DFT results

crystal, system, method, formed Si-Si bond length in the final state (FS) [Å], "Cl–Si distance for the bond formed in the reaction, in the product [Å]"
"H-covered Si(001)-(2×1) with rebonded SB step edges, apart from the reacting sites", "reaction SiH3Cl(g) → SiH3* + Cl* (dissociative adsorption) at two neighbouring rebonded atoms at a step's foot (bare Si and bare Si), 4.73 nm² slab cell", r2SCAN+rVV10, 2.34, 2.09